[r2SCAN+rVV10] parallel bilayer of CdI2-type ZnBr2 on GaSe with its upper layer shifted 1/6 of the cell's long diagonal from AbbA AbC stacking, bottom-up site labels, anion sites upper case, layers lattice-matched by strain, AbbA BcA located at 1/3 (remark: not checked against measurements): energy relative to AbbA BcA stacking = 36.07 meV per unit cell, interlayer spacing between the facing atomic planes = 3.647 Å, electrostatic potential step (vacuum above minus below) = 45.6 mV